Computed values

When the strontium hafnium fluoride SrHfF6 [No. 166] is calculated with HSE06 hybrid DFT (remark: doubtful: it includes the strain energy of another functional's geometry), the structural energy difference relative to the Fm-3m form is 92.65 meV per atom.
When zirconium monogermanide [No. 216] is calculated with OFR2, the structural energy difference relative to the Fm-3m form is 998.4 meV per atom.
When Ba2AuAs [R3m] is calculated with HSE06 hybrid DFT (remark: doubtful: it includes the strain energy of another functional's geometry), the structural energy difference relative to the Fm-3m form is 44.18 meV per atom.